According to SCAN0, Ge2O6PbSr (Fm-3m) (uniaxial strain ε = +1.5% along [111]) has a calculated lowest direct band-gap energy E_dir of 2.827 eV.

At the rMS-RPBEl level, CdSeSi (P3m1) (pressurized to 1 GPa) shows a DOS within ~0.2 eV of E_F of 0.336 states/eV per atom and a mean magnitude of the group velocity on the Fermi surface of 8.247 10⁵ m/s.

At the DFT-r2SCAN level, Hf3Mn2Pd (P4/mmm) (+2% isotropic strain within the (110) plane) shows a lattice parameter a of 3.194 Å, a unit cell dimension c of 9.791 Å, a crystallographic density D_x of 12.51 g cm⁻³, an average nearest-neighbor distance of 2.698 Å, a minimum distance from Hf to its nearest neighbors of 2.641 Å and a distance from Hf to its farthest first-shell neighbor of 3.194 Å.

According to DFT-PBEsol, Ge4IrPd3 (Pm) has a volume of 15.7 Å^3/atom.

According to DFT-HSE06, NiPtSi2 (Pmn2_1) has a volume of 13.5 Å^3/atom.

According to optPBE-vdW, Ba3FeO9Sn2 (P-3m1) (uniaxial strain ∥ [11-20]: +1.6%, transverse dimensions constant) has a magnetic moment of 0.27 μB/atom.

At the DFT-PBEsol level, N4S3SeSr10 (P1) (biaxially strained by -3% in the (010) plane, cell otherwise fixed) shows a conduction-band effective mass of 0.29 mₑ.

At the AM05 level, Ta8Sb (I4/mmm) shows a calculated energy gap of 0.00 eV.

At the DFT-HSE06 level, Fe4PtPd3 (P4/mmm) shows a magnetic moment of 1.83 μB/atom.

At the DFT-PBEsol level, Al5Co2Ir2Pd (C2/m) shows a ΔE_f of -0.74 eV/atom.

According to r2SCANh, Cu4Sb4Se3STe4 (Pm) (-2% biaxial strain in the (001) plane) has a calculated energy gap of 1.00 eV.

At the r2SCAN+D3(BJ) level, C8H6I4 (P-1) (pressurized to 1.5 GPa) (remark: doubtful) shows a conduction-band effective mass of 3.13 mₑ.

At the optB88-vdW level, C10H8N2O2Te (P-1) shows a calculated lowest direct band-gap energy E_dir of 1.666 eV.

At the DFT-PBEsol level, AlLa2O6Sc (C2/m) (remark: without LO-TO splitting) shows a highest Γ-point phonon frequency of 717 cm-1.

At the PBEsol+DMFT level, Fe5Pt4Ni (P4/mmm) (-0.75% uniaxial strain along [001]) shows a long-time d-shell moment in the paramagnet (maximum over sites) of 2.502 μB and a maximum equal-time d-shell moment of 2.761 μB.

At the DFT-r2SCAN level, C2N2Nb3Ta (P3m1) shows a lattice parameter a of 3.001 Å, a unit cell dimension c of 11.46 Å, a crystallographic density D_x of 9.507 g cm⁻³ and an average nearest-neighbor distance of 2.225 Å.